Compound  Case  Theory  Shortest bond length from Mo to the ligand's phosphoryl O [Å]  Longest bond length from Mo to the ligand's phosphoryl O [Å]  Bond length from Mo to oxo [Å]  Bond length from Mo to hydroxide [Å]  Shortest bond length from Mo to water [Å]  Longest bond length from Mo to water [Å]
aqueous [MoO(C₂H₆O₇P₂)(OH)(H₂O)₂] complex  distorted octahedral, doublet, ligand bound by 2 phosphoryl O, protonated at alcohol O and phosphoryl O ×2; ligand, in any protonation state: 1-hydroxyethane-1,1-diphosphonate  B3LYP-D4/C-PCM with no outer waters  1.993  2.155  1.677  1.944  2.152  2.190